First-principles data

Fe5Ti3O12 (space group P1); r²SCAN+U; mean Bader basin volume (Fe) 8.7 Å³; mean Bader basin volume (Ti) 7.0 Å³; mean Bader basin volume (O) 12.0 Å³
Sc3AgC (space group Pm-3m); r²SCAN; mean Bader basin volume (Sc) 12.1 Å³; mean Bader basin volume (Ag) 37.5 Å³; mean Bader basin volume (C) 18.1 Å³
K2MnBr4Cl2 (space group I4/mmm); r²SCAN+U+rVV10; mean Bader basin volume (K) 21.7 Å³; mean Bader basin volume (Mn) 9.1 Å³; mean Bader basin volume (Br) 34.3 Å³; mean Bader basin volume (Cl) 29.7 Å³
Ca2AgGa (space group Amm2); r²SCAN; mean Bader basin volume (Ca) 16.3 Å³; mean Bader basin volume (Ag) 36.7 Å³; mean Bader basin volume (Ga) 36.3 Å³
CaLaSn4 (space group Cmcm); r²SCAN; mean Bader basin volume (Ca) 16.5 Å³; mean Bader basin volume (La) 24.5 Å³; mean Bader basin volume (Sn) 34.0 Å³
Ba2Pd7Al12 (space group P-6); r²SCAN; mean Bader basin volume (Ba) 24.2 Å³; mean Bader basin volume (Pd) 28.8 Å³; mean Bader basin volume (Al) 10.4 Å³
Y8InSb3Te4 (space group R-3m); r²SCAN+rVV10; mean Bader basin volume (Y) 17.2 Å³; mean Bader basin volume (In) 41.0 Å³; mean Bader basin volume (Sb) 41.9 Å³; mean Bader basin volume (Te) 41.9 Å³
Sr4LaY3Te8 (space group R-3m); r²SCAN+rVV10; mean Bader basin volume (Sr) 20.2 Å³; mean Bader basin volume (La) 24.3 Å³; mean Bader basin volume (Y) 17.8 Å³; mean Bader basin volume (Te) 46.2 Å³
CaTiO3 (calcium titanate) (space group R-3); r²SCAN; mean Bader basin volume (Ca) 11.6 Å³; mean Bader basin volume (Ti) 7.1 Å³; mean Bader basin volume (O) 13.9 Å³
Sr5Rh2Ag2 (space group Cmce); r²SCAN; mean Bader basin volume (Sr) 21.9 Å³; mean Bader basin volume (Rh) 37.6 Å³; mean Bader basin volume (Ag) 43.7 Å³
ScPd5Cu2 (space group Pbam); r²SCAN; mean Bader basin volume (Sc) 9.5 Å³; mean Bader basin volume (Pd) 16.6 Å³; mean Bader basin volume (Cu) 12.1 Å³
Y5TiN6 (space group C2/m); r²SCAN; mean Bader basin volume (Y) 12.8 Å³; mean Bader basin volume (Ti) 8.8 Å³; mean Bader basin volume (N) 15.2 Å³
Cu2Cr3TiS8 (space group R-3m); r²SCAN; mean Bader basin volume (Cu) 13.3 Å³; mean Bader basin volume (Cr) 9.6 Å³; mean Bader basin volume (Ti) 8.8 Å³; mean Bader basin volume (S) 22.2 Å³
Sr2MoO4 (space group Pbca); r²SCAN+U; mean Bader basin volume (Sr) 16.9 Å³; mean Bader basin volume (Mo) 10.1 Å³; mean Bader basin volume (O) 14.4 Å³
Ca2MnPd3Ge4 (space group P-4m2); r²SCAN; mean Bader basin volume (Ca) 14.0 Å³; mean Bader basin volume (Mn) 14.4 Å³; mean Bader basin volume (Pd) 22.0 Å³; mean Bader basin volume (Ge) 20.1 Å³
Sc4Bi2N (space group I4/mmm); r²SCAN; mean Bader basin volume (Sc) 12.4 Å³; mean Bader basin volume (Bi) 42.0 Å³; mean Bader basin volume (N) 14.5 Å³